the ruthenium-containing Σ = 7 (321)[-111] symmetrical tilt boundary in face-centred cubic Rh (1.23 solute atoms/nm²) was studied in r2SCAN (remark: this method missed its lab check), where its segregation energy from its most stable site in bulk Rh (negative if bound) (most stable site) equals -0.05 eV.